Simulation summary

ordered Sn$_{0.25}$Si$_{0.75}$O$_{2}$ [Immm]; r2SCAN meta-GGA; cell volume per atom 8.9 Å3/atom
anti-Ruddlesden–Popper Ca$_{4}$As$_{2}$O [I4/mmm], (100) slab, d$_{slab}$ = 9.0 Å; DFT (PBEsol); calculated minimum vertical band gap 0.753 eV